DFT results

| Crystal | Symmetry | Method | Result |
|---|---|---|---|
| SrCuPuSe4 | P21/m | DFT-r2SCAN | mean atomic volume 24.5 Å³/atom |
| monoclinic Pu$_4$SrO$_{12}$ | No. 12 | DFT-r2SCAN | magnetization M 0.00 μB/atom |
| orthorhombic Rh$_5$NiSc$_6$ | No. 71 | DFT-r2SCAN | bulk modulus B 144 GPa |
| monoclinic RhSc$_4$Sb | No. 11 | DFT-r2SCAN | mean-field critical temperature 328 K; paramagnetic Curie temperature θ$_p$ 297 K |
| Ni7Ge3 | C2/m | DFT-r2SCAN | width of the hyperbolic region 0.00 eV; avg. Im ε$_{inter}$ for λ from 800 to 2500 nm 44 |
| tetragonal GaMg$_2$NaS$_4$ | No. 121 | DFT-r2SCAN | E$_{hull}$ 32 meV/atom; E$_{coh}$ 3.77 eV per atom; volumetric mass density 2.45 g/cm³ |
| trigonal Cu$_3$RbSe$_2$ | No. 164 | r2SCAN+rVV10 | electron effective mass m$_n$* (density of states) 0.54 m_e; N$_C$ (300 K) 1e+19 per cm³; energy distance from the lowest conduction band to the next 0.72 eV; hole effective mass 0.83 m_e; m$_{dh}$* 1.3 m_e; VB effective density of states at 300 K 3.9e+19 per cm³ |
| tetragonal PaNa$_2$Cl$_6$ | No. 136 | r2SCAN+rVV10 shifted to the HSE06 gap | RI at 589 nm (polarization ⊥ c) 1.66; index of refraction along c at a wavelength of 589 nm 1.68 |